Simulation summary

Task: estimate the r2SCAN meta-GGA result for a Cr atom occupying a Cu lattice site in güggenite (MgCu₂O₃) (substituted fraction x = 1/16).
Answer: maximum local spin moment 2.503 Bohr magnetons

Q: What does HSE06 hybrid DFT give for Ca2VO4 (space group Pbam)?
A: The maximum local spin moment is 0.852 Bohr magnetons.

Task: estimate the SOGGA result for rubidium hexafluororuthenate(V) (RbRuF₆) (space group R3̄m).
Answer: maximum local spin moment 2.067 Bohr magnetons

Q: What does DFT-LDA give for Cl6 Mn2 Pb1 (space group P3̄1m)?
A: The maximum local spin moment is 4.768 Bohr magnetons.

Q: What does r²SCAN+D3(BJ)-ATM give for Cs2 F4 V1 (space group I4/mmm) (remark: not the ground state)?
A: The maximum local spin moment is 2.426 Bohr magnetons.

Q: What does HSE03 give for GdTe3 (space group Cmcm)?
A: The maximum local spin moment is 7.097 Bohr magnetons.

Task: estimate the GGA-PBEsol result for a (0001) film of MnAu3 (about 9 Å thick, with Cu for the outermost Au).
Answer: maximum local spin moment 4.231 Bohr magnetons

Q: What does GAM give for fergusonite gadolinium orthoniobate?
A: The maximum local spin moment is 6.765 Bohr magnetons.